{"compound": "Ge6SSe4Te", "space_group": "P1", "system": "I substituting for Te, 1 in 4", "method": "HSE06", "computed largest eigenvalue gap in the neighborhood of the Fermi level [eV]": 0.515, "computed HOMO-LUMO energy gap ΔEHL [eV]": 0.000}
{"compound": "IrMnSrP2", "space_group": "I-4m2", "method": "PBEsol", "remark": "without LO-TO splitting", "highest optical phonon frequency at Γ [cm⁻¹]": 407}